compound	system	theory	remark	solute segregation energy to the energetically preferred site from a substitutional site in bulk NiAl (negative if bound) [eV]
substitutional W on the Ni site at the Σ3 (112)[11̄0] symmetric tilt grain boundary of CsCl-type NiAl	area per solute atom of 0.80 nm²	DFT-PBEsol	not checked against measurements	-0.47
Ti substituting for Ni at the coincidence interface of NiAl(110) with two sheets of graphene	one solute atom per 1.04 nm², matched at 9:20 surface cells, rotated by 30°, graphene strained by 0.8% and -1.2%	RPBE+D4	not checked against measurements; an idealized interface, with no sites tried inside the graphene; its dispersion energy is unsure; its electronic state is unsure; the solute relaxes over 1 Å off that site	-1.51